Computed values

formula	case	method	remark	mean length of the stretching bonds [Å]	Cartesian force constant between the bond's two atoms (along the bond) [eV/Å²]
bare Ru(0001)	band of the C-H stretch of CH3 bonded to N (the 4th highest in wavenumber of 7 such; 5 modes per cell) at the reacting site after the step Ta(NMe2)5 → Ta(NMe2)4* + NMe2*, 1.0 nm² cell	r2SCAN+rVV10	the product may have lower forms	1.101	27.5